When RbBe$_{2}$(BO$_{3}$)F$_{2}$ in R32, #155 is calculated with DFT-r2SCAN, the total magnetic moment per atom is 0.00 μ_B/atom. We ran DFT-HSE06 on BaSm$_{2}$MnHPO$_{2}$F$_{2}$ in R3m, #160 (remark: 4f levels left out) and found that its theoretical direct band gap is 2.65 eV. When BiVO$_{3}$ in Cc, #9 is calculated with r2SCAN+U, the energy of the lowest non-altermagnetic order relative to the lowest altermagnetic order is -15.5 meV per magnetic atom. When FeRhO3 in P63/mmc is calculated with a learned potential, on a structure that the potential relaxed and DFT didn't, the equilibrium volume V$_{0}$ from ML force field relaxation only (no DFT relaxation) is 10.56 Å³ per atom, the ΔE$_{f}$ with both energy and relaxation from an ML potential instead of DFT is -1.282 eV atom⁻¹ and the energy relative to competing phases from a machine-learning potential, on a geometry optimized with the potential but not with DFT is 32 meV atom⁻¹. We ran r2SCAN+DMFT at 600 K with a fixed double counting, paramagnetic on Nb$_{2}$Mn$_{3}$Te in C2, #5 (double counting: fixed, bands: r2scan, kelvin: 600) and found that its gap in the paramagnetic DMFT spectral function is 0.0 eV, its largest persistent on-site moment along one axis in the paramagnetic DMFT solution is 1.80 μB and its largest equal-time local moment ⟨m_z²⟩^(1/2) from dynamical mean-field theory (DMFT) is 2.60 μB. When CaMn$_{3}$Pd$_{2}$ in P6/mmm, #191 is calculated with DFT-r2SCAN, the G is 41 GPa and the E is 105 GPa. When MnSb2Se4 in R-3m is calculated with r2SCAN+rVV10, the theoretical direct band gap is 0.55 eV. When the (101) surface of BaB2C2 in I4/mcm is calculated with DFT-r2SCAN, the surface energy per unit area is 0.89 J/m^2.